Mg3Sc3Y in P6_3/m, (0001) slab, film 5.2 angstroms in thickness / DFT (LDA) / WF: 3.65 eV
BiSbSeTe2 in R-3m, sheet, 1 layer / r2SCAN+D3(BJ) / electron effective mass m*: 0.11 m₀
Al3NiTa2 in R-3m / DFT (PBEsol) / N(E) within ~0.4 eV of E_F: 0.563 states/eV per atom
CuPt5 in C2/m, (110) slab, film 8.0 angstroms in thickness / HSEsol (remark: doubtful: it includes the strain energy of another functional's geometry) / specific surface energy: 2.25 J m-2
S4SnTe in Pmn2_1, nanosheet, N = 3 layers / TPSS / VBM depth below vacuum: 5.93 eV
O16Si4TiZr3 in C2 / LAK (remark: doubtful: it includes the strain energy of another functional's geometry) / ΔE_f: -3.30 eV atom⁻¹
ordered In0.75Al0.25As in P-4m2, neutral interstitial indium, 32-atom simulation cell, with respect to the elemental phases / TPSS (remark: doubtful: it includes the strain energy of another functional's geometry) / ΔE_f: 3.18 eV
B4LaW in Cmmm / DFT (r2SCAN) / ΔE_f: -0.49 eV atom⁻¹
BeSe3Te2Zn4 in Imm2, lithium at the zinc position (site 2 of 4), 1 out of 12 / hybrid DFT (HSE06) (remark: doubtful: it includes the strain energy of another functional's geometry) / ΔE_sub: 0.08 eV
SrMgZn in P4/nmm / r2SCAN+rVV10+SOC / N(E) within ~0.2 eV of E_F: 0.646 states/eV per atom
6H-ZnS in P63mc / Hartree-Fock / calculated largest energy gap near the Fermi level: 10.35 eV / calculated energy separation between the highest filled and lowest empty states: 10.35 eV [measured: band gap 3.84 eV (6H)]
Hf5In2 in P-1, lead at the indium position, 1 out of 8 / SG4 (remark: doubtful: it includes the strain energy of another functional's geometry) / ΔE_sub: 0.30 eV
TaNbMoRh in F-43m, Au substituting for Rh, 1 in 8 / DFT (PBEsol) / N(E) within ~0.4 eV of E_F: 0.883 states/eV per atom
CaMgSb2, (100)-oriented slab, ~9 Å slab cut parallel to {100} of the tetragonal parent structure, with Zn occupying the outermost Mg sites / DFT (LDA) / EA: 4.19 eV
CuGaIrPd in F-43m, (110) slab, film 10.6 angstroms in thickness / HISS / WF: 4.94 eV
Ag4Sr in I4/mmm, (100) slab, film 4.3 angstroms in thickness / HISS+SOC (remark: doubtful) / calculated bandgap: 0.23 eV
Ag3Cu4 in I4/mmm, platinum at the silver position (12-fold site), 1 out of 15 / DFT (PBEsol) / N(E) within ~0.4 eV of E_F: 0.289 states/eV per atom
Sn2Pt2SSe7 in Cm, sheet, 2 layers / hybrid DFT (HSE06) / calculated min. direct gap: 1.731 eV / hole eff. mass (directional harmonic avg.): 0.808 m₀
Cu3NiPt2 in I4_1/amd, (001) slab, film 11.0 angstroms in thickness / DFT (PBEsol) / N(E) within ~0.2 eV of E_F: 1.069 states/eV per atom
MoNi2Ru2 in I4mm, tungsten at the molybdenum position, 1 out of 5 / BLYP (remark: doubtful: it includes the strain energy of another functional's geometry) / ΔE_sub: 0.08 eV
Al2In6P7Sb in R3m, neutral phosphorus-on-indium antisite (site 4 of 6), 48-atom simulation cell, with respect to the elemental phases / DFT (r2SCAN) / ΔE_f: 1.08 eV
S4SiSn2 in Cm / DFT (r2SCAN) (remark: doubtful: the cells may differ in a second way, such as a distortion that only some of them made, so their differences needn't come from the stated change) / hole eff. mass (directional harmonic avg.): 0.472 m₀
Mg9LaSc2 in C2/m, neutral Sc vacancy, 36-atom cell / DFT (r2SCAN) / average outward displacement of the defect's nearest neighbors: 0.051 Å / largest atomic shift in the host crystal: 0.121 Å
AgS3ScSn in Cmcm, (010) slab, film 20.5 angstroms in thickness / DFT (r2SCAN) (remark: doubtful: it includes the strain energy of another functional's geometry) / specific surface energy: 0.21 J m-2